Simulation summary

According to PET-OMAD-S (machine-learned potential), Ge4SeS3 (Pm, #6) (remark: doubtful: it includes the strain energy of another functional's geometry) has a GeSe–GeS mixing energy (Pnma endmembers as reference) of 4.613 meV per atom.